{"formula": "aqueous cleavage of the Si-P bond of SiH2(OH)-PH2 (a cluster model of phosphorus-doped silicon) by OH⁻ with N(CH3)4⁺", "case": "3 further explicit waters, etchant at 1 mol/L, its parts already together, associative path", "xc": "LC-ωPBE-D3(BJ)/SMD//B3LYP-D4", "remark": "this method missed its lab check", "ΔG‡ at 25 °C (maximum rise in G from the reactants or any prior minimum) [kJ/mol]": 55.4, "base-10 logarithm of the per-bond Eyring rate in s⁻¹ at 25 °C and a pre-associated etchant concentration of 1 mol L⁻¹": 3.1}
{"formula": "monoclinic HfO₂", "case": "Ba–Ta defect pair (Ba(Hf)–Ta(Hf)), in its lowest form at each charge", "xc": "HSE06", "remark": "the supercell may bias an open shell's anisotropy; not checked against measurements", "∂E^f/∂ε_biax, (001) plane, tensile ε > 0, q = -2, EF = VBM [meV/%]": -407, "formation energy strain slope, uniaxial tension ∥ [100], q = -2, EF − E_VBM = 0 [meV/%]": -188}
{"formula": "Al(iPr-amd)(CH3)2 adsorbed on Co(0001)", "case": "iPr-amd: N,N'-diisopropylacetamidinate", "xc": "r2SCAN+rVV10//rev-vdW-DF2", "remark": "the same calculation in rev-vdW-DF2 missed its lab check on binding energies; some starts fell apart, so it may be short-lived", "adsorption Gibbs free energy ΔG_ads(T, p) at T = 200 °C and p = 10 Pa, harmonic approximation [eV]": 0.12, "adsorption Gibbs free energy ΔG_ads(T, p) at T = 300 °C and p = 10 Pa, harmonic approximation [eV]": 0.42, "adsorption Gibbs free energy ΔG_ads(T, p) at T = 400 °C and p = 10 Pa, harmonic approximation [eV]": 0.71}
{"formula": "atomic iodine adsorbed on the Al-terminated (100) surface of RuAl with 13.0 preadsorbed oxygen atoms per nm²", "case": "1.07 nm² cell", "xc": "rev-vdW-DF2", "remark": "the surface itself rearranges; the layer rearranges into a lower form than its reference; the layer has a lower arrangement that the search missed; may include a further rebuilding of the surface", "shortest I-Al distance (adsorbate I, surface Al) [angstrom]": 2.73}